## clean TiN(100), reaction Ru(tmm)(CO)3 → Ru(tmm)(CO)2* + CO* (Ru(tmm)(CO)3 = tricarbonyl(trimethylenemethane)ruthenium) at a full inhibitor layer of butylphosphonic acid (bound by BuPO3H2 → PC4H10O3* + ½ H2; 5.6 per nm²), 1.78 nm² supercell, gas pressure 10 Pa
transition-state theory on r²SCAN+rVV10 results
remark: not checked against measurements; a surface atom is drawn up, over an unknown barrier; from a constrained structure, not a true saddle; its electronic state is in doubt; the final products' energy is unknown; with estimated vibrations
log10(net TOF / s⁻¹) at 150 °C, without competing reactions: -123.0
log10(net TOF / s⁻¹) at 250 °C, without competing reactions: -100.0
log10(net TOF / s⁻¹) at 350 °C, without competing reactions: -84.3

## amorphous Al<sub>2</sub>O<sub>3</sub> with 7.2 OH per 100 Å² of surface, reaction Mo(CO)6 → Mo(CO)5* + CO at a full inhibitor layer of 2,2,6,6-tetramethyl-3,5-heptanedione (enol) (bound by Hthd + OH* → C11H19O2* + H2O; 1.8 per nm²), 1.11 nm² supercell, gas pressure 10 Pa
transition-state theory on ωB97M-V//r²SCAN+rVV10 results
remark: not checked against measurements; a structure isn't fully relaxed; from a constrained structure, not a true saddle; one patch of a glass that a learned potential made; the slab has a lower form; with estimated vibrations
log10(k/s⁻¹) from the adsorbed state at 250 °C: -32.9

## isolated neutral Os–Au atom pair, state: lowest found, energy reference: free atoms
scalar-relativistic CCSD(T) results
remark: not checked against measurements; lacks spin-orbit coupling, which matters here; less sure, as one determinant describes the pair poorly
E<sub>int</sub> at R = 2 Å: 1.573 eV

## the reaction Al(CH3)ClF* → Al(CH3)Cl* + F* on Al-terminated Al3Ta(110)
optB88-vdW//rev-vdW-DF2 results
remark: this method puts whole depositions too far uphill
ΔE<sub>r</sub> (each adsorbed species calculated separately): 0.73 eV